Computed values

- Sc5Pt4Zn (space group P4/mmm), (101) surface, 13.0 Å film: DFT (PBEsol) calculated band gap 0.0 eV
- Ba5Au2Ga (space group Fmmm), Cu substituting for Au, 1 in 8: BEEF-vdW density of states within about 0.4 eV of the Fermi level 1.044 states/eV per atom